First-principles data

Within r2SCAN+rVV10, 1T-PtSe<sub>2</sub> (#164) is found to have a bulk resistivity times mean free path along the axis where the product is largest of 210 ×10⁻¹⁶ Ω m².